Simulation summary

1. amorphous InGaZnO4 (a-InGaZnO4), Zn atom (bonded to 4 O; 3.94 Å from the defect) at an O vacancy (charge +2; the missing O was bonded to 1 Ga and 2 Zn; nearest metals Zn at 2.3 Å, Zn at 3.0 Å, Ga at 3.4 Å, Zn at 3.5 Å and Ga at 3.6 Å): HSE06 on r2SCAN geometries (remark: such values missed their lab check; a learned potential made the glass; includes a lasting rearrangement of the glass; the sign means little, as η is near 1) C_Q(⁶⁷Zn) -24.9 MHz
2. HfZrO4 (P21), B on O's site, an ordered alloy, on the 2a site with 2 Zr + 1 Hf + 1 O neighbours at a mean 2.21 Å: r2SCAN with HSE06 band edges (remark: a further charge may be stable) maximum stable charge state, q_max 3 e, q_min (lowest stable charge state) -3 e
3. Al at the Σ13 (31-40)[0001] symmetric tilt grain boundary in hcp Ru, one solute atom per 0.83 nm²: r²SCAN (remark: this method missed its lab check) impurity segregation energy from substitutional solution in bulk ruthenium, energetically most favourable site (negative if bound) -0.74 eV
4. (0001) plane of low quartz (α-SiO2) with a silanol number of 9.7 OH/nm² (all geminal), ordered monolayer of the silanetriol C11H26O3Si (O-H* + R-Si(OH)3 → O-Si(OH)2R* + H2O, R = undecyl), 3.25 molecules per nm², 2 per cell: optB88-vdW on rev-vdW-DF2 geometries (remark: not checked against measurements; the silanes aren't cross-linked; includes a rearrangement of the surface) per-molecule reaction energy ΔEr (from the uncoated surface and gaseous reactant, ΔEr < 0 favorable) -1.67 eV
5. the gas-phase dissociation S(OH)(OiPr)⁺ → S(OiPr)⁺ + OH: ωB97M-V//ωB97X-D3(BJ) (remark: not checked against measurements) ΔE of dissociation at 0 K 3.46 eV
6. Bi on Se's site in free-standing monolayer SnSe (puckered): rev-vdW-DF2 (remark: a carrier spreads over the cell; such values missed their lab check) (0/-) thermodynamic transition level above the valence band edge 0.40 eV, (0/-) thermodynamic transition level below the conduction band edge 0.61 eV, absolute (0/-1) transition level (vacuum level = 0) -4.14 eV
7. ion-pair production in the gas phase (e + AsS2 → AsS⁺ + S⁻ + e): ωB97M-V//ωB97X-D3(BJ) (remark: not checked against measurements) thermochemical threshold at 0 K 8.24 eV
8. amorphous In-Ga-Zn-O (In:Ga:Zn = 4:2:3), O atom (bonded to 2 In and 2 Zn at 1.92 to 2.20 Å), defect-free, quenched sample 1: r2SCAN with semicore states (remark: such values missed their lab check; a learned potential made the glass) ¹⁷O quadrupolar coupling constant C_Q 2.89 MHz
9. a vacancy of Se in free-standing monolayer 2H-WSe2: rev-vdW-DF2 stable defect charge q (EF = midgap) 0.00 e
10. beryllium-doped zinc blende ZnO, 4.17 at.% on the cation sublattice, stress-free, one quasi-random Zn46Be2O48 cell: r2SCAN+rVV10 V/N_cation 22.87 Å³
11. diamond (111) face with all other surface sites capped by H atoms, reaction C2H2(g) → C2H2* (addition to dangling bonds; one C atom bonds to each site) at two neighbouring top atoms (bare C and bare C), 0.88 nm² cell: transition-state theory on r2SCAN+rVV10 (remark: this method missed its lab check on barriers; a spin crossing wasn't calculated; a structure isn't fully relaxed; its electronic state is in doubt) common logarithm of the barrier-crossing frequency per free site, in s⁻¹, from the gas at 1 Torr and 700 °C 4.0, common logarithm of the barrier-crossing frequency per free site, in s⁻¹, from the gas at 1 Torr and 900 °C 4.0, common logarithm of the barrier-crossing frequency per free site, in s⁻¹, from the gas at 1 Torr and 1100 °C 4.0
12. Si (Fd-3m), Au on Si's site at the Lomer edge dislocation, Burgers vector 1/2⟨110⟩, line along ⟨110⟩, glide plane (001), core structure: 5/7 ring, one defect per 15.4 Å of line: HSE06 on r2SCAN geometries (remark: not checked against measurements; the crystal between the cell's cores is strongly sheared) thermodynamically stable defect charge state at the core, midgap Fermi level -1 e, equilibrium charge state q in the bulk for EF = E_VBM + Eg/2 0.00 e, charge transition level ε(+1/0) at the dislocation core, relative to the bulk VBM 0.29 eV, charge transition level ε(0/-1) at the dislocation core, relative to the bulk VBM 0.47 eV, charge transition level ε(-1/-2) at the dislocation core, relative to the bulk VBM 0.86 eV, bulk defect level (+1/0) above Ev 0.26 eV
13. Zn/Si co-substituted wurtzite AlN with cation-site fractions of 25% Zn and 25% Si, stress-free, one quasi-random Al24Zn12Si12N48 cell, lowest unconstrained path found for polarization reversal in 48 formula units: DFT-LDA (remark: not checked against measurements) activation barrier for ferroelectric switching 102.4 meV per formula unit
14. clean (100)-oriented TiN surface, reaction C5H7O2* + H2O → Hacac + OH* at a full inhibitor layer of acetylacetone (enol) (bound by Hacac → C5H7O2* + ½ H2; 3.4 per nm²), 1.78 nm² cell, gas at 10 Pa: transition-state theory on r2SCAN+rVV10 (remark: this method missed its lab check on layers' densities and losses) Ea for desorption of the gaseous product (Arrhenius, 250 °C) 1.26 eV, lg(A/s⁻¹), desorption of the gaseous product, T = 250 °C 19.6, log10 of the desorption rate constant of the gaseous product in s⁻¹ at 250 °C 7.4
15. beta-Ga2O3 (C2/m), nitrogen in an interstitial position, net spin 1 μB at charge +4 and 0 μB at charge +3: DD-r2SCAN (remark: the same atoms are lower as another defect) configuration-coordinate difference ΔQ between the q = +4 and q = +3 equilibrium geometries 2.87 amu^½ Å, maximum ionic displacement between the +4 and +3 charge states 0.21 Å
16. scission of surface-bound CH2C(O)CHC(CH)O into surface-bound CH2C(O)CHCO and CH on Rh(111): optB88-vdW//rev-vdW-DF2 (remark: the same calculation in rev-vdW-DF2 missed its lab check) activation energy (Ea) relative to the adsorbed reactant state 0.60 eV
17. dissociation of adsorbed MoO2 into adsorbed MoO and O on Mo(110): harmonic transition-state theory on RPBE//rev-vdW-DF2 (remark: the saddle has no imaginary mode on a rigid slab; an earlier saddle may be higher) log10(kf/s⁻¹) at 200 °C 11.8, log10(kf/s⁻¹) at 300 °C 11.9, log10(kf/s⁻¹) at 400 °C 12.0, lg(k_rev/s⁻¹) at 300 °C, site-normalised, unit coverages 11.1
18. amorphous In-Ga-Zn-O (In:Ga:Zn = 2:1:1), O atom (bonded to 1 In and 2 Ga; 3.70 Å from the defect) at interstitial H (charge +1; as a hydroxyl; nearest metals Zn at 2.3 Å, Zn at 2.3 Å, In at 2.6 Å, Ga at 2.8 Å and In at 3.0 Å): r²SCAN (remark: not checked against measurements; a learned potential made the glass; without the cell's charged background, about 0.2 eV higher per unit of positive charge; with the core hole its sign may differ) initial-state O 1s core-level shift (CLS) from the mean O binding energy in the defect-free film 0.13 eV, ΔEB(O 1s, initial state) with respect to the same site in the defect-free cell -0.02 eV
19. dissociative attachment process e + MoCl(NH2) → Cl⁻ + Mo(NH2) in the gas phase: r2SCAN-D4//ωB97X-D3(BJ) (remark: not checked against measurements; a structure keeps a stray imaginary mode) thermochemical threshold at 0 K 0.89 eV
20. AlHMe2 adsorbed on hydroxylated anatase TiO2(001), with 4.7 terminal OH per nm², coverage 0.78 per nm², intact: RPBE-D3//r2SCAN+rVV10 (remark: not checked against measurements; the real surface's reconstruction is left out; counts from the monomer, though the vapour can be largely dimers; at best metastable, as a reacted form is lower in r2SCAN+rVV10) adsorbate binding energy Eb (more negative = stronger binding) -1.36 eV
21. monoclinic HfO2 (P21/c), Ti on Hf's site, in its lowest form at each charge: HSE (remark: not checked against measurements) V_rel (q = -1, EF = VBM) -1.5 Å³, ΔV_rel (q = -1, EF = EC) -1.5 Å³
22. gaseous PI3, name: phosphorus triiodide: ωB97M-V//ωB97X-D3(BJ) I 5p character of the orbital vacated on vertical ionization 65 %, P 3p character of the orbital vacated on vertical ionization 24 %, P 3s character of the orbital vacated on vertical ionization 10 %, root-mean-square radius of the orbital emptied on vertical ionisation 2.4 Å
23. O vacancy near the interface of amorphous Al2O3 on bixbyite In2O3(001), 1.9 Å into the amorphous Al2O3 from interface 1, at a site bonded to 3 Al: HSE (remark: one site in one model; one charge is only metastable; includes a wider rearrangement of the stack; not converged with the cell's size; a lower structure may be missing; this method missed its lab check) charge-transition level (+2/0) above the valence band edge of bixbyite In2O3 4.36 eV, transition level below conduction band of bixbyite In2O3 (+2/0) -1.76 eV, Fermi level above the amorphous Al2O3 VBM at which charge states +2 and 0 have equal formation energy 4.46 eV, EC − Et (+2/0, a-Al2O3) 0.98 eV
24. pseudomorphic Ti/Zr(0001): r2SCAN+rVV10 (remark: this method missed its lab check on wetting; the slab's magnetism may be an artefact) ΔEf (ML 1) per atom vs. unstrained bulk metal, negative for wetting 0.26 eV, differential formation energy per atom of monolayer 2 (reference: unstrained bulk metal) 0.16 eV, differential formation energy per atom of monolayer 3 (reference: unstrained bulk metal) 0.18 eV, Δγ = (EML/sub − E_sub − N E_bulk)/A 0.46 J/m^2, Eb(1 ML) = (E_slab + N E_atom − EML/slab)/N 4.62 eV, energy change per atom on swapping the first monolayer with the substrate's outermost layer -0.07 eV